compound & space group & method & result \\
\hline
NaLiTi3O7 & Fmmm & r²SCAN & heat of formation -3.07 eV atom⁻¹ \\
Na$_2$InAcF$_8$ & P2/m, no. 10 & r²SCAN & volume 14.3 Å3/atom \\
Sc$_2$MgHfAs$_4$ & P2/m, no. 10 & r²SCAN & imaginary part of the interband dielectric function at 3 eV 11; imaginary part of the interband dielectric function at 5 eV 9.4 \\
Na2Sn3Br8 & C2/m & r2SCAN+rVV10 & n-type DOS effective mass 0.60 m_0; effective conduction band density of states (300 K) 1.2e+19 cm^-3; CB1–CB2 separation 0.50 eV; effective mass of holes 2.4 m_0; valence-band density-of-states effective mass 4.0 m_0; 300 K effective density of valence-band states N$_V$ 2e+20 cm^-3 \\
FeP$_2$O$_7$ & C2/m, no. 12 & r2SCAN+U & effective mass of electrons along the crystallographic b axis 18 m_0 \\
Y$_3$Ir$_7$B$_2$ & R$\bar{3}$m, no. 166 & r²SCAN & width of the photon-energy range with hyperbolic dispersion 0.00 eV; mean imaginary dielectric constant ε₂ due to interband transitions at wavelengths of 800 to 2500 nm 51 \\
Rb$_2$Pm$_2$PaSe$_6$ & C2/m, no. 12 & r2SCAN+rVV10 & Pa–Se nearest-neighbor distance 2.87 Å; Pm–Se nearest-neighbor distance 2.94 Å; Rb–Se nearest-neighbor distance 3.44 Å \\
Cs$_2$U$_3$O$_8$(TeO$_3$)$_2$ & P$\bar{1}$, no. 2 & r²SCAN & electron effective mass at 3° from the a axis 17 m_0 \\
CrIrSbO$_6$ & P4$_2$nm, no. 102 & r2SCAN+U & electron effective mass 6.00 m_0 \\
Ca2MgCu4Ge3 & P-4m2 & r²SCAN & reflectivity for light of wavelength 450 nm 43 %; reflectivity for light of wavelength 550 nm 47 %; reflectivity for light of wavelength 633 nm 61 %; reflectivity for light of wavelength 650 nm 61 % \\
ScCuAs2 & I4/mmm & r²SCAN & imaginary part of the interband dielectric function at 3 eV 15; imaginary part of the interband dielectric function at 5 eV 9.0 \\
Hf5FeCo4 & P4/mmm & r²SCAN & main component V$_{zz}$ of the EFG tensor at Fe 0.78 ×10²¹ V/m²; asymmetry parameter of the electric field gradient at Fe 0.00 \\